{"formula": "SiF4 on the 2×1 reconstructed Ge(100) surface terminated by one H per dimer atom", "case": "associative (non-dissociative) adsorption at 0.78 nm⁻²", "xc": "r2SCAN+rVV10", "surface distortion energy [eV]": 0.00, "ΔE_def of the adsorbate [eV]": 0.00, "interaction energy between the deformed adsorbate and the deformed surface [eV]": -0.26, "E_c^nl contribution to E_ads [eV]": -0.18, "adsorption-induced change in zero-point energy [eV]": 0.01, "maximum harmonic frequency of the adsorbate [cm-1]": 1021}
{"formula": "adsorbed Zn(C2H5)(hfac) on iridium (111)", "case": "hfac: hexafluoroacetylacetonate", "xc": "rev-vdW-DF2", "remark": "this method missed its lab check; some starts fell apart, so it may be short-lived", "E_ads (negative if bound) [eV]": -2.58, "formation energy relative to Zn(s), CH4(g), H2O(g), HF(g) and H2(g) [eV]": 8.69}
{"formula": "amorphous In-Ga-O with In:Ga = 1:1", "case": "O atom (bonded to 1 In and 2 Ga; to 2 In and 2 Ga without the defect; 2.91 Å from the defect) at an O vacancy holding two H (charge 0; as two H on metals; the missing O was bonded to 2 In and 1 Ga; nearest metals Ga at 1.9 Å, In at 2.1 Å, In at 2.2 Å, Ga at 3.6 Å and In at 3.7 Å)", "xc": "r²SCAN", "remark": "not checked against measurements; a learned potential made the glass; with the core hole its sign may differ", "ΔE_B(O 1s, initial state) with respect to the pristine-film O average [eV]": -0.39, "change in the atom's initial-state O 1s binding energy on introducing the defect [eV]": -0.19}
{"formula": "amorphous In-Ga-O with In:Ga = 2:1", "case": "O atom (bonded to 2 In and 2 Ga at 1.91 to 2.26 Å), quenched structure 1, no defects", "xc": "r²SCAN", "remark": "such values missed their lab check; a learned potential made the glass", "C_Q (e²qQ/h) of ¹⁷O [MHz]": 2.35, "asymmetry parameter of the nuclear quadrupole interaction": 0.21}
{"formula": "gas-phase reaction Hf(OH)(OMe)3 → Hf(OH)(OMe)2 + OMe", "xc": "a collision-limit estimate on PBE0-D3(BJ)", "remark": "not checked against measurements", "upper-bound log10 k(p→∞) at 200 °C, with k in s⁻¹": -32.3, "upper-bound log10 k(p→∞) at 300 °C, with k in s⁻¹": -23.3, "upper-bound log10 k(p→∞) at 400 °C, with k in s⁻¹": -17.0}
{"formula": "wz-Al0.67Sc0.33N with a cation-site La concentration of 4.17%", "case": "no applied stress, one SQS realization with cell contents Al30Sc16La2N48", "xc": "r2SCAN+rVV10", "open-circuit LA velocity along c, v_L^D [km/s]": 8.39}
{"formula": "gas-phase DEA reaction Si(SiCl3)Cl + e⁻ → Si(SiCl3) + Cl⁻", "xc": "ωB97M-V//ωB97X-D3(BJ)", "remark": "not checked against measurements", "thermodynamic energy threshold E_thr at 0 K [eV]": 0.69}
{"formula": "Be-doped InAs (F-43m, 6.25% of In sites substituted, 1.1×10²¹ cm⁻³)", "case": "periodically arranged neutral impurities, cell dimensions from r2SCAN+rVV10 for the undoped crystal, no spin-orbit interaction", "xc": "HSE06 on r2SCAN geometries", "remark": "not checked against measurements", "VBM position above E_F [eV]": 0.288, "E_C − E_F [eV]": 0.698}
{"formula": "gaseous GeCl3(OiPr)", "case": "name: trichloro(isopropoxy)germane", "xc": "r2SCAN-D4//ωB97X-D3(BJ)", "remark": "not checked against measurements", "VIE [eV]": 10.14, "EA (vertical) [eV]": 0.29, "electron affinity E(optimized neutral) − E(optimized anion) [eV]": 1.77, "negative-ion vertical detachment energy [eV]": 3.31}
{"formula": "Ti substituting for one Al atom in the outermost atomic layer of Al-terminated Al3Ti(110)", "xc": "RPBE on rescaled rev-vdW-DF2 geometries", "remark": "the same calculation in rev-vdW-DF2 missed its lab check on pure metals", "ΔE_sub (Ti from Ti(s), Al to Al(s)) [eV]": 1.05, "ΔE_seg (this site minus the equivalent site at 5.4 Å depth) [eV]": 0.31}
{"formula": "SiH3(NiPr2) on m-HfO2(-111) bearing 2.3 singly coordinated OH, 2.3 bridging OH and 2.3 molecular H2O per nm²", "case": "associative (non-dissociative) adsorption at 0.76 nm⁻²", "xc": "r2SCAN+rVV10", "Bader net charge on the adsorbed molecule or its fragments [e]": 0.04, "shift in the local vacuum level above the surface upon adsorption [eV]": -0.46}
{"formula": "hydroxylated α-quartz SiO2(0001) (9.7 geminal silanols/nm²)", "case": "ordered monolayer of the silanetriol C10H7F17O3Si (O-H* + R-Si(OH)3 → O-Si(OH)2R* + H2O, R = 1H,1H,2H,2H-perfluorodecyl), 2.44 molecules/nm², 1 per cell", "xc": "rev-vdW-DF2", "remark": "not checked against measurements; the silanes aren't cross-linked", "monolayer formation energy per molecule from the uncoated substrate and the vapor (negative values favorable) [eV]": -0.99, "SAM formation energy per area vs the unfunctionalized surface and gas-phase precursor (favorable when negative) [eV/nm²]": -2.4}